First-principles data

At the r2SCAN level, an Au dopant on a Pd site in rhombohedral RhPd₃As₈ (space group R-3, No. 148) (1 in every 6 substituted) shows a lattice parameter a of 8.503 Å, a lattice constant c of 10.47 Å, an average distance from the dopant site to its 6 nearest neighbors of 2.586 Å and a ΔV_atom/V_atom of 0.854 %.
According to rVV10, a Br dopant on a Se site (site 2 of 4) in trigonal In₂GaSe₂S (space group P3m1, No. 156) (1 in every 16 substituted) has a theoretical HOMO-LUMO gap of 0.000 eV.
At the HSE06 level, the (100) surface of monoclinic ordered HgS₀.₆Se₀.₄ (space group C2, No. 5) (thickness t = 18.9 Å) shows a theoretical lowest direct band-gap energy E_dir of 1.079 eV.
At the HSE06 level, tetragonal TiTa₅Pt₂ (space group P-4m2, No. 115) shows a formation energy from the elements of -0.6 eV atom⁻¹.
At the PBEsol+D3(BJ) level, a Ga dopant on an As site in orthorhombic Ag₃AsS₄ (space group Pmn2₁, No. 31) (1 in every 4 substituted) (remark: doubtful: it includes the strain energy of another functional's geometry) shows a substitution energy E_sub of -0.7 eV.
At the optB86b-vdW level, the (11-20) surface of rhombohedral HgSnBi₂ (space group R-3m, No. 166) (thickness t = 4.4 Å) (remark: doubtful: it includes the strain energy of another functional's geometry) shows an E_surf of 0.4 J m⁻².
According to PBEsol, a neutral Ba vacancy in Ba3Pd4Au4 (space group I-42m) (33-atom cell) has a density of states within about 0.4 eV of the Fermi energy of 0.512 states/eV per atom.
At the PBEsol+DMFT level, an Au dopant on a Fe site in Heusler FeCo₂Ga (1 in every 8 substituted) shows a largest local d moment surviving at long times in the paramagnet of 2.605 μB and a maximum instantaneous local moment of a d shell of 2.805 μB.
According to PBEsol, orthorhombic Y₃GeTe₂ (space group Immm, No. 71) has a formation energy from the elements of -1.3 eV atom⁻¹.
At the r2SCAN+rVV10 level, the (10-10) surface of trigonal ZrNi₃Zn₂ (space group P-3m1, No. 164) (thickness t = 10.8 Å) shows an E_surf of 2.2 J m⁻².
At the SevenNet-0 (machine-learned potential) level, the (11-20) surface of trigonal Ir₂Cu₃Al₃ (space group P3m1, No. 156) (thickness t = 8.3 Å) shows an E_surf of 1.3 J m⁻².
According to optB88-vdW, the (11-20) surface of rhombohedral Pt₂NiCu₅ (space group R3m, No. 160) (thickness t = 5.3 Å) has a work function of 4.8 eV.
According to LDA, orthorhombic ordered CdS₀.₇₅Se₀.₂₅ (space group Pmmm, No. 47) (remark: doubtful: it includes the strain energy of another functional's geometry) has a formation energy from the elements of -0.5 eV atom⁻¹.
At the LDA level, monoclinic ZnCdSn₂S₂Cl₄ (space group C2/m, No. 12) (remark: doubtful: it includes the strain energy of another functional's geometry) shows a ΔE_mix vs. Cmcm CdSnSCl₂ and Cmcm ZnSnSCl₂ of -1.987 meV atom⁻¹.
At the HSE06 level, the (100) surface of tetragonal BaFeSi₃ (space group I4mm, No. 107) (thickness t = 12.7 Å) shows a total magnetic moment per atom of 0.5 μB per atom.
At the RPA@r2SCAN level, KNaNb2O6 (space group P4/mmm) shows a formation energy from the elements of -2.7 eV atom⁻¹.